DFT results

- Fe3CoPt2 (P2/m, No. 10): GGA-PBEsol shortest distance from Pt to its first shell of neighbours 2.592 Å, longest distance from Pt to its first shell of neighbours 3.007 Å
- PdPt5 (C2/m, No. 12): r2SCAN meta-GGA shortest distance from Pt to its first shell of neighbours 2.764 Å, longest distance from Pt to its first shell of neighbours 2.811 Å
- Pt3Ni5Ge3Si5 (Cm, No. 8): r2SCAN meta-GGA shortest distance from Pt to its first shell of neighbours 2.386 Å, longest distance from Pt to its first shell of neighbours 2.881 Å
- TiSnPt2S8 (C2/m, No. 12): r2SCAN meta-GGA shortest distance from Pt to its first shell of neighbours 2.390 Å, longest distance from Pt to its first shell of neighbours 2.409 Å
- SnPt3S8 (C2/m, No. 12): r²SCAN+rVV10 shortest distance from Pt to its first shell of neighbours 2.391 Å, longest distance from Pt to its first shell of neighbours 2.400 Å
- Zr4NiPt3Ge4 (Pm): r2SCAN meta-GGA shortest distance from Pt to its first shell of neighbours 2.507 Å, longest distance from Pt to its first shell of neighbours 3.189 Å
- Pt4SiGe3 (Pm, No. 6): r2SCAN meta-GGA shortest distance from Pt to its first shell of neighbours 2.396 Å, longest distance from Pt to its first shell of neighbours 3.063 Å
- Pt3Ag7 (C2/m, No. 12): r2SCAN meta-GGA shortest distance from Pt to its first shell of neighbours 2.811 Å, longest distance from Pt to its first shell of neighbours 2.886 Å